Q: What does PBEsol give for the Bi3AsTe3 (010) surface in P21/m (8.6 Å thick)?
A: The conduction band minimum below the vacuum level is 4.6 eV.